Calculated properties

crystal	space group	theory	E − EZB [meV/atom]
wurtzite GaSb	P63mc	DFT (r2SCAN)	13.54